Calculated properties

regular Si atom (as a self-trapping site) near the interface of SiO2 on Si(110), 4-coordinated site (all O) in amorphous SiO2, 4.0 Å away from interface 2
functional: r²SCAN
remark: one site in one model; shallow levels aren't counted
thermodynamically stable charge state across the entire band gap of Si: 0.00 e